First-principles data

| Compound | Space group | System | Theory | Theoretical band-gap energy [eV] |
|---|---|---|---|---|
| MgZn5S6 | C222 | under uniaxial strain of -1% in the [001] direction | GW (G0W0@PBEsol) | 3.44 |
| pyrochlore lead pyrotantalate | - | - | DD-RSH-CAM | 2.70 |
| Be3Zn3S4Te2 | P3m1 | +0.75% biaxial strain in the (0001) plane | DFT (r2SCAN) | 1.86 |
| Mg2SiS4 | P-3m1 | - | r2SCAN+D3(BJ) | 2.83 |
| Sn4Cd3PbSe2Te6 | Pm | - | DFT (PBEsol) | 0.00 |
| Cu4Ga | I4/m | - | DFT (r2SCAN) | 0.00 |
| Pb6CdSnS8 | P2/m | - | hybrid DFT (HSE06) | 0.51 |
| Sc3O | P6322 | +0.5% isotropic strain within the (0001) plane | DFT-LDA | 0.00 |